{"compound": "GeH4/Ir(111), clean surface", "system": "coverage 0.98 per nm², reacted: split into GeH (on Ir) and 3 × H (on Ir), 3 Ge-H bonds opened", "method": "vdW-DF2", "min. d(Ge–Ir), adsorbate Ge to surface Ir [Å]": 2.45}